Simulation summary

Compound & Case & Theory & Remark & Result \\
\hline
AlN(10-10), with one NH2 on each top Al and one H on each top N & band of the Al-N stretch of NH2 bonded to Al (2 modes per cell) at the reacting site before the step N-H* + SiMe3(NMe2) → N-SiMe3* + HNMe2, 0.9 nm² cell & DFT-PBEsol & not checked against measurements & infrared intensity per cell for polarization perpendicular to the surface 39 km/mol \\
amorphous-phase ZnSnO3 & reaction Sn-O + H2 → Sn-H + H-O of one molecule with one Sn-O bond, averaged over 3 representative bonds & PBE0-D3(BJ) on r2SCAN+rVV10 geometries & the same calculation in r2SCAN+rVV10 missed its lab check on reaction energies; a learned potential made the glass; the search is unsure in glasses with a metal; reducing the cations instead may be far more favourable; many such bonds gave no path; at some sites the attacked bond doesn't fully break & E(product) − E(empty glass) − E(free molecule) 1.22 eV \\